Simulation summary

Q: What does PET-OMat-S (machine-learned potential) give for In₄GaN₅ (Imm2)?
A: The bulk elastic modulus is 126 GPa.

Task: estimate the PBEsol result for In₂BP₃ (I-4m2).
Answer: bulk elastic modulus 86 GPa

Task: estimate the MACE-MPA-0 (machine-learned potential) result for SrPb₂SnTe₄ (P4/mmm).
Answer: bulk elastic modulus 38 GPa

Q: What does PBEsol give for TiVWN₃ (P-6)?
A: The bulk elastic modulus is 352 GPa.

Q: What does HSE06 give for LuInOSe2 (P4/nmm)?
A: The bulk elastic modulus is 80 GPa.

Q: What does PET-OMat-S (machine-learned potential) give for SnGe2SiSe8 (P-4)?
A: The bulk elastic modulus is 14 GPa.

Task: estimate the PET-MAD-S 1.6 (machine-learned potential) result for V₃SnN (Pm-3m).
Answer: bulk elastic modulus 199 GPa

Task: estimate the PET-OMat-S (machine-learned potential) result for TaWMo₄ (P-3m1).
Answer: bulk elastic modulus 249 GPa